DFT (PBEsol) run on Ca2In in Pnma, +2% biaxial strain in the (001) plane finished: distance from Ca to its farthest first-shell neighbor = 4.008 Å, out-of-plane strain ε_⊥ for the (001) orientation = -1.180 %
DFT (PBE) run on Cd4CaBaSb4 in P2/m, under uniaxial strain of +1.5% in the [010] direction finished: distance from Ca to its farthest first-shell neighbor = 3.408 Å, mean lateral strain ε_lat = -0.423 %
DFT-LDA run on diopside (CaMgSi2O6) in C2/c, -1% biaxial strain in the (001) plane finished: distance from Ca to its farthest first-shell neighbor = 2.611 Å, out-of-plane strain ε_⊥ for the (001) orientation = 0.477 %
DFT (PBE) run on post-perovskite IrCaO3, biaxially strained by +0.5% in the (001) plane finished: distance from Ca to its farthest first-shell neighbor = 2.534 Å, out-of-plane strain ε_⊥ for the (001) orientation = -0.282 %
DFT (PBE) run on α-CaH2, biaxially strained by -1.6% in the (010) plane finished: distance from Ca to its farthest first-shell neighbor = 2.610 Å, out-of-plane strain ε_⊥ for the (010) orientation = 0.905 %
r2SCAN meta-GGA run on Ca3GeS in Imma, under uniaxial strain of -1.5% in the [010] direction finished: distance from Ca to its farthest first-shell neighbor = 2.917 Å, mean lateral strain ε_lat = 0.309 %
DFT (PBE) run on Mn4CaEuP4 in P2/m, biaxially strained by -1.6% in the (001) plane finished: distance from Ca to its farthest first-shell neighbor = 2.901 Å, out-of-plane strain ε_⊥ for the (001) orientation = 0.972 %
DFT (PBEsol) run on orthorhombic Ca2Si, under uniaxial strain of -1% in the [010] direction finished: distance from Ca to its farthest first-shell neighbor = 3.197 Å, mean lateral strain ε_lat = 0.371 %
DFT (PBE) run on CrB-type CaSi, under uniaxial strain of -1% in the [010] direction finished: distance from Ca to its farthest first-shell neighbor = 3.909 Å, mean lateral strain ε_lat = 0.223 %
r2SCAN meta-GGA run on Co2CaO4 in Pnma, under uniaxial strain of -0.5% in the [100] direction finished: distance from Ca to its farthest first-shell neighbor = 2.410 Å, mean lateral strain ε_lat = 0.111 %
DFT (PBEsol) run on YbCa in Pmmn, under uniaxial strain of -1.5% in the [100] direction finished: distance from Ca to its farthest first-shell neighbor = 3.823 Å, mean lateral strain ε_lat = 0.440 %
DFT-LDA run on CuCeCaO4 in Aem2, biaxially strained by +0.5% in the (001) plane finished: distance from Ca to its farthest first-shell neighbor = 2.653 Å, out-of-plane strain ε_⊥ for the (001) orientation = -0.459 %
DFT (PBE) run on GaAl7CaBa in P2, biaxially strained by -2% in the (010) plane finished: distance from Ca to its farthest first-shell neighbor = 3.558 Å, out-of-plane strain ε_⊥ for the (010) orientation = 1.753 %
DFT (PBEsol) run on Ca2K3SbO6 in Fddd, under uniaxial strain of -1.2% in the [010] direction finished: distance from Ca to its farthest first-shell neighbor = 2.458 Å, mean lateral strain ε_lat = 0.312 %
DFT (PBEsol) run on CdCa3O4 in Cmmm finished: distance from Ca to its farthest first-shell neighbor = 2.378 Å
DFT (PBEsol) run on Ca2SnSb in Amm2, +1.6% biaxial strain in the (010) plane finished: distance from Ca to its farthest first-shell neighbor = 3.259 Å, out-of-plane strain ε_⊥ for the (010) orientation = -1.015 %
r2SCAN meta-GGA run on novgorodovaite (CaCH2O3Cl), biaxially strained by -0.5% in the (001) plane finished: distance from Ca to its farthest first-shell neighbor = 2.488 Å, out-of-plane strain ε_⊥ for the (001) orientation = 0.382 %
DFT (PBE) run on Cu2CaBaO4 in Amm2, pressure: 4 GPa finished: distance from Ca to its farthest first-shell neighbor = 2.693 Å, relative volume variation = -4.595 %
DFT (PBE) run on HfAl2CaO6 in Imm2 finished: distance from Ca to its farthest first-shell neighbor = 2.398 Å